Calculated properties

amorphous InGaZnO4 (cooled at 3 K/ps), O atom (bonded to 3 In and 1 Ga; 3.85 Å from the defect) at interstitial H (charge +1; as a hydroxyl; nearest metals Ga at 2.3 Å, Ga at 2.4 Å, In at 2.6 Å, Ga at 3.0 Å and Ga at 3.0 Å) by HSE06 on r²SCAN geometries (remark: such values missed their lab check; a learned potential made the glass) -> NQCC C_Q for ¹⁷O 4.43 MHz